| compound | symmetry | method | rigidity modulus [GPa] | Young's modulus [GPa] | Poisson ratio | theoretical density [g cm⁻³] | bulk modulus (K) [GPa] | elastic anisotropy index Aᵁ |
|---|---|---|---|---|---|---|---|---|
| CrPd2Pt5 | I4/mmm, No. 139 | r2SCAN | 74.9 | 203 | 0.35 | 17.2 | 230 | 0.27 |